monoclinic Al₇BN₈ in Cm, magnesium substitutional on aluminum (MgAl), an ordered alloy, on the 4b site with 4 N neighbours at a mean 1.90 Å | r2SCAN | number of unpaired spins in charge state +2: 1 | Mg local moment for q = +2 (PAW sphere): 0.01 μB
acid hydrolysis of the Ta–O bond in the Ta₂O₅ cluster model TaO(OH)₂-OTaO(OH)₂ by aqueous H₃O⁺, 1 further explicit water, etchant at 1 mol/L, hydrolysis | PBE0-D3(BJ)/SMD//B3LYP-D4 (remark: this method missed its lab check; rough, as its top isn't a saddle; the metal has fewer neighbors than in many solids, so may react far more easily than its film; the metal may hold too few waters; with so few waters the separated reactants lie too high, so the etchant seems too reactive; ωB97M-V's barriers on metals are below measured ones; forms with a further bridge, which can be much lower, were left out) | Gibbs free energy barrier at 25 °C (largest rise from the reactants or any preceding minimum): 46.3 kJ/mol | base-10 logarithm of the per-bond Eyring rate in s⁻¹ at 25 °C and an etchant concentration of 1 mol L⁻¹: 4.7